Calculated properties

Crystal  Space group  Case  Method  Average DOS within approximately ±0.2 eV of the Fermi level [states/eV per atom]  Spin polarization ratio near the Fermi energy [%]  Maximum local spin moment [μ_B]
orthorhombic Pd2ZnMn  No. 47  (110) face, d_slab = 6.7 Å  RPBE  0.389  -21.01  4.323